Simulation summary

crystal, symmetry, method, average distance between Pb and its 6 nearest neighbours [Å]
Pb4SSeTe2, Pm, PBE, 3.211